Computed values

Crystal, Space group, Functional, Length of lattice vector a [Å], Lattice constant c [Å], Density [g/cm^3], Average nearest-neighbor distance [Å], Te–neighbour distance averaged over the 4 closest atoms [Å]
ZnHgSTe, "P3m1, #156", GGA-PBE, 4.308, 7.016, 6.267, 2.498, 2.705